Computed values

Ir4 Ni1 Rh5(110) slab (P4/mmm), 7.6 Å film by GGA-PBEsol → E_vac − EF 5.41 eV
Ba3 O9 Sr1 Ta2 (P6_3/m), point defect V_Ba⁰ (12-fold site), 30-atom cell by GGA-PBEsol → calculated largest gap near EF 3.840 eV, calculated E_LUMO − E_HOMO 0.000 eV
As1 In4 P1 Sb2 (Amm2) by r²SCAN → V/N 31.0 Å^3/atom
Mg3 Pd2 Pt1 Y3 (P31m), point defect Ag_Mg, 1 in 9 by GGA-PBEsol → ΔE_sub 0.15 eV
Cd2 Hg1 Se2 Te1(010) slab (Cm), 4.4 Å film by GGA-PBEsol → surface energy 0.22 J/m2
Ag1 As1 In2 Te2 (I-4m2) by PET-OMat-S+D3(BJ) (machine-learned potential) → VRH shear modulus G 15.70 GPa, E_VRH 42.28 GPa, Poisson's ratio from the Hill-averaged bulk and shear moduli 0.347, isotropic aggregate VP 3.390 km/s, transverse sound velocity vt of the polycrystalline aggregate 1.642 km/s, θD from the mean sound velocity 173.5 K
Mg5Pd4Sn (P4/mmm), (110) surface, 6.6 Å film by r²SCAN → average nearest-neighbour interatomic distance 2.734 Å, film thickness measured between the outermost atomic centers 5.095 Å, min. internuclear distance 2.591 Å
Ge2 Sn1(110) slab (Imma), 8.0 Å film, hydrogen-capped by GGA-PBEsol → electron affinity χ 3.49 eV
Co1 Ge2 Hf3(001) slab (Pnma), 10.3 Å film by PET-OMat-S (machine-learned potential) → surface energy 1.61 J/m2
Al1 Ni3 Pd3 Ta1 (Fmm2) by r²SCAN → crystal density 11.00 g/cm3, average nearest-neighbour interatomic distance 2.615 Å, unit-cell parameter a 7.514 Å, lattice constant b 7.531 Å, cell parameter along the c axis 15.01 Å, average nearest-neighbor distance around Pd (CN = 12) 2.662 Å
NbFeNiGa (I-4m2) by r²SCAN → average DOS within approximately ±0.4 eV of the Fermi level 0.589 states/eV per atom
Fe1 Ge2 (I4/mcm), point defect Re_Ge, 1 in 16 by HSE → average DOS within approximately ±0.4 eV of the Fermi level 0.282 states/eV per atom, spin polarization near the Fermi level 11.31 %, total spin magnetic moment of the cell 17.32 Bohr magnetons, maximum local spin moment 2.562 Bohr magnetons